First-principles data

OH-covered monoclinic HfO2(-111) (2.3 terminal OH nm⁻², 2.3 bridging OH nm⁻²), band of the O-H stretch of OH bonded to two Hf (the higher in wavenumber of 2 such; one mode per cell) at the reacting site after the step O-HfCl3* + H2O → O-HfCl2(OH)* + HCl (earlier: HfCl4 binds at O-H and loses Cl as HCl), 1.3 nm² supercell; rev-vdW-DF2 (remark: not checked against measurements; the product may have lower forms); infrared intensity (per cell, field normal to the surface) 0.7 km/mol
Si(100)-(2×1) with coadsorbed OH and H (one pair per dimer, all OH along one edge of the dimer row), band of the antisymmetric deformation of CH3 bonded to N (mixed with the antisymmetric deformation of CH3 bonded to C; the lower in wavenumber of 2 such; 3 modes per cell) at the reacting site after the step O-H* + Hf(NEtMe)4 → O-Hf(NEtMe)3* + HNEtMe, 1.2 nm² supercell; rev-vdW-DF2 (remark: not checked against measurements; the product may have lower forms); infrared intensity (per cell, field normal to the surface) 5.1 km/mol
β-Si3N4(0001) with 6.0 F and 6.0 NH per nm², band of the N-H stretch of NH bonded to two Si (9 modes per cell), 1.5 nm² cell; GGA-PBEsol (remark: not checked against measurements); infrared intensity (per cell, field normal to the surface) 160 km/mol
α-cristobalite SiO2(101) with 4.9 single silanols per nm², band of the C-C stretch of CH bonded to two C and Ru (mixed with the bend of CH bonded to two C and Ru; the lower in wavenumber of 2 such; 2 modes per cell) at the reacting site after the step O-H* + Ru(EtCp)(dmpd) → O-Ru(EtCp)* + Hdmpd (dmpd = 2,4-dimethylpentadienyl), 1.6 nm² cell; GGA-PBEsol (remark: not checked against measurements; the product may have lower forms; rough, from few k-points); infrared intensity (per cell, summed over both in-plane directions) 9.5 km/mol
surface-hydroxylated α-Al2O3(0001) with bridge-bonded OH at an areal density of 15.3 nm⁻², band of the bend of OH bonded to two Al (the 2nd highest in wavenumber of 3 such; one mode per cell) at the reacting site before the step O-H* + HfCl4 → O-HfCl3* + HCl, 1.4 nm² supercell; r2SCAN+rVV10 (remark: not checked against measurements; less sure, as it couples to atoms that were held); infrared intensity (per cell, field normal to the surface) 0.0 km/mol
Ge(100)-(2×1), with one H on each dimer atom, band of the symmetric C-H stretch of CH3 bonded to C (3 modes per cell) at the reacting site after the step Ge-H* + Hf(NEtMe)4 → Ge-Hf(NEtMe)3* + HNEtMe, 1.3 nm² cell; GGA-PBEsol (remark: not checked against measurements; the product may have lower forms); infrared intensity (per cell, field normal to the surface) 32 km/mol
bare Cu(111), band of the bend of CH bonded to two C (mixed with the bend of CH bonded to two C and Cu; bend of NH bonded to C and two Cu; the 2nd highest in wavenumber of 8 such; one mode per cell) at the reacting site after the step aniline → NHPh* + H* (aniline dissociates at a bond to H), 0.9 nm² cell; rev-vdW-DF2 (remark: not checked against measurements; the product may have lower forms); infrared intensity (per cell, field normal to the surface) 0.9 km/mol
Si0.5Ge0.5(100)-(2×1), with one H on each dimer atom, band of the umbrella of CH3 bonded to Si (3 modes per cell) at the reacting site after the step Si-H* + SiMe3(NMe2) → Si-SiMe3* + HNMe2, 1.2 nm² cell; GGA-PBEsol (remark: not checked against measurements; one random arrangement of the alloy; the product may have lower forms); infrared intensity (per cell, field normal to the surface) 4.4 km/mol